| formula | space group | theory | formation energy from the elements [eV atom⁻¹] |
|---|---|---|---|
| CdAu2Zr | Fm-3m | DFT-r2SCAN | -0.51 |
| Ru3Pt | P-6m2 | DFT-r2SCAN | 0.00 |